At the DD-PBE0 on HSE06 geometries level, a manganese atom occupying a gallium lattice site in InGaZnO$_{4}$ (space group No. 10) (Ga/Zn row ordering, q = 0, S = 2, near-Cs symmetry) shows a net spin on all the Ga atoms of 0.01 electrons, a net spin on all the In atoms of 0.01 electrons, a net spin on all the Mn atoms of 3.77 electrons, a net spin on all the O atoms of 0.18 electrons and a net spin on all the Zn atoms of 0.02 electrons.